First-principles data

[HISS] FeCoPt4Ni4 (110) (space group P4mm), 5.6 Å film (remark: doubtful: the cells may be in different spin or electronic states, so their differences needn't come from the stated change): density of states within about 0.2 eV of the Fermi level = 0.283 states/eV per atom, spin polarisation near the Fermi level = -34.55 %, largest spin moment on one atom = 3.467 μB
[rev-vdW-DF2] RuPtZnAl (110) (space group F-43m), 8.5 Å film (remark: doubtful): density of states within about 0.2 eV of the Fermi level = 0.657 states/eV per atom
[TASK] Zr2RhAu6 (space group C2/m): density of states within about 0.2 eV of the Fermi level = 0.371 states/eV per atom
[HSEsol] Ti2MoC3 (001) (space group Pnma), 13.7 Å film: density of states within about 0.2 eV of the Fermi level = 0.267 states/eV per atom
[PBEsol] CaCu4Zn4, slab model of the (101) surface, about 11 Å thick (on the ordered crystal's own axes): density of states within about 0.2 eV of the Fermi level = 0.430 states/eV per atom
[HSE06] PdAuSnSb, (11-20) film, about 8 Å thick, with In for the outermost Sn: density of states within about 0.2 eV of the Fermi level = 0.365 states/eV per atom
[PBEsol] CoCr2Se4 (space group C2/m): density of states within about 0.2 eV of the Fermi level = 0.491 states/eV per atom, spin polarisation near the Fermi level = 33.57 %, largest spin moment on one atom = 2.818 μB
[r2SCAN] Pd2AuCuSn4 (11-20) (space group P-3m1), 10.3 Å film: density of states within about 0.2 eV of the Fermi level = 0.453 states/eV per atom